## wurtzite zinc selenide in P63mc, uniaxially strained by -1.5% along [11-20]
Stillinger-Weber (force field) results
ΔE vs. the undeformed cell: 1.142 meV/atom
uniaxial tensile stress (negative in compression): -1.069 GPa

## tetragonal Al4Ir4Mn2Nb4NiPt in I-42m
HSE03 results
theoretical bandgap: 0.00 eV

## CoNiCu in P4/nmm
revTPSS results
average DOS within approximately ±0.2 eV of the Fermi level: 0.831 states/eV per atom
spin polarization ratio near the Fermi energy: -59.48 %
largest single-site spin moment (m_max): 1.721 Bohr magnetons

## HfTa2WC3 in R3m
PBEsol results
average DOS within approximately ±0.2 eV of the Fermi level: 0.340 states/eV per atom

## rhombohedral In2Pd3Sn3 in R-3m, under 5 GPa
r²SCAN results
average DOS within approximately ±0.2 eV of the Fermi level: 0.329 states/eV per atom

## CsCl-type BaO in Pm-3m
AK13 results
effective mass of electrons: 0.55 m0
experiment: BaO (phase not stated): electron mass 0.86 m_e (500 to 700 K, polaron, Hall mobility)

## KInCl3 in R3
PET-MAD-S 1.6+D3(BJ) (machine-learned potential) results
isotropic shear modulus μ (Hill approximation): 6.17 GPa
Young's modulus E in the Hill approximation: 16.75 GPa
single-crystal elastic constant C11: 32.58 GPa
single-crystal elastic constant C12: 21.29 GPa
single-crystal elastic constant C13: 15.50 GPa
single-crystal elastic constant C33: 19.24 GPa

## Sn6SSeTe4 in Cm
r2SCAN+rVV10 results
remark: doubtful: it includes the strain energy of another functional's geometry
formation energy: -0.33 eV per atom